Simulation summary

mTASK run on NbOBr2 (C2), 2D form, 1 layer finished: ionization potential (IP) = 5.90 eV
r2SCAN+D3(BJ)-ATM run on RbSr2TaO5 (Immm), (010) surface, 12.5 Å film finished: ionization potential (IP) = 5.05 eV
MGGAC run on PbFAt (P4/nmm), sheet, 1 layer finished: ionization potential (IP) = 6.50 eV
DFT (r2SCAN) run on In2Ga2P3As, (11-20)-oriented film, about 10 Å thick (on the ordered crystal's own axes) finished: ionization potential (IP) = 5.33 eV
HISS+SOC run on Sr2ZnPBi (P21/m), (010)-oriented surface, 6.7 Å film finished: ionization potential (IP) = 4.02 eV
DFT (r2SCAN) run on Ba2OHI (C2/m), (100)-oriented surface, 18.2 Å film finished: ionization potential (IP) = 4.72 eV
DFT (r2SCAN) run on ordered Cd0.2Hg0.8S (Cm), (010)-oriented surface, 6.2 Å film finished: ionization potential (IP) = 5.81 eV
DFT (PBEsol) run on double perovskite La2NiRuO6, (010)-oriented surface, 5.6 Å film (remark: doubtful) finished: ionization potential (IP) = 3.98 eV
SCAN+rVV10 run on InAl3As3Sb (R3m), (11-20)-oriented surface, 10.4 Å film finished: ionization potential (IP) = 5.20 eV
rSCAN run on SrCaSi (F-43m), (110)-oriented surface, 12.9 Å film finished: ionization potential (IP) = 3.27 eV
DFT (r2SCAN) run on RuPS (P21/c), (100) surface, 16.0 Å film finished: ionization potential (IP) = 5.31 eV
HSE06+D3 run on KC2N5H4O6 (P1), sheet, 2 layers (remark: doubtful) finished: ionization potential (IP) = 6.24 eV